First-principles data

We ran r2SCAN+rVV10 with HSE06 band edges on GeAsSe(001) on MgBr₂(0001) and found that its valence-band offset (GeAsSe minus MgBr₂) is 1.94 eV and its conduction-band offset (GeAsSe minus MgBr₂) is -1.24 eV.
We ran r2SCAN+rVV10 with HSE06 band edges on Fm-3m CeO2(111) on Pmn21 Ag3AsS4(010) and found that its valence-band offset (CeO₂ minus Ag₃AsS₄) is -1.68 eV and its conduction-band offset (CeO₂ minus Ag₃AsS₄) is 0.212 eV.
When SrS₂(100) on TiO₂(100) [P4₂/mnm] is calculated with r2SCAN+rVV10 with HSE06 band edges, the valence-band offset (SrS₂ minus TiO₂) is 2.19 eV and the conduction-band offset (SrS₂ minus TiO₂) is 1.20 eV.
When CdSnP₂(101) on WSe₂(0001) is calculated with r2SCAN+rVV10 with HSE06 band edges, the valence-band offset (CdSnP₂ minus WSe₂) is 0.304 eV and the conduction-band offset (CdSnP₂ minus WSe₂) is 0.0876 eV.
We ran r2SCAN+rVV10 with HSE06 band edges on AgYTe₂(100) on TiO₂(100) [P4₂/mnm], coincidence cell 2 and found that its valence-band offset (AgYTe₂ minus TiO₂) is 2.91 eV and its conduction-band offset (AgYTe₂ minus TiO₂) is 0.969 eV.
When Sr₂NBr(0001) on CuInS₂(101) is calculated with r2SCAN+rVV10 with HSE06 band edges, the valence-band offset (Sr₂NBr minus CuInS₂) is -0.0164 eV and the conduction-band offset (Sr₂NBr minus CuInS₂) is 1.67 eV.
We ran r2SCAN+rVV10 with HSE06 band edges on RuSi(110) on PbZrO₃(100) and found that its valence-band offset (RuSi minus PbZrO₃) is 1.26 eV and its conduction-band offset (RuSi minus PbZrO₃) is -1.58 eV.
We ran r2SCAN+rVV10 with HSE06 band edges on P212121 Ag2SiO3(011) on P42/mnm CoF2(100), fit 2 and found that its valence-band offset (Ag₂SiO₃ minus CoF₂) is 0.972 eV and its conduction-band offset (Ag₂SiO₃ minus CoF₂) is -1.98 eV.
We ran r2SCAN+rVV10 with HSE06 band edges on Zn₃P₂(001) on YSF(10-10), coincidence cell 2 and found that its valence-band offset (Zn₃P₂ minus YSF) is 2.17 eV and its conduction-band offset (Zn₃P₂ minus YSF) is -0.188 eV.
When Cs₂O(0001) on SnO₂(101) is calculated with r2SCAN+rVV10 with HSE06 band edges, the valence-band offset (Cs₂O minus SnO₂) is 2.73 eV and the conduction-band offset (Cs₂O minus SnO₂) is 2.14 eV.
When monoclinic Al₂O₃(100) on LaCuO₂(01-12) is calculated with r2SCAN+rVV10 with HSE06 band edges, the valence-band offset (Al₂O₃ minus LaCuO₂) is -1.45 eV and the conduction-band offset (Al₂O₃ minus LaCuO₂) is 1.37 eV.
When Mg₂Sn(110) on Ga₂AsP(100) [zincblende (110)] is calculated with r2SCAN+rVV10 with HSE06 band edges, the valence-band offset (Mg₂Sn minus Ga₂AsP) is 0.614 eV and the conduction-band offset (Mg₂Sn minus Ga₂AsP) is -1.10 eV.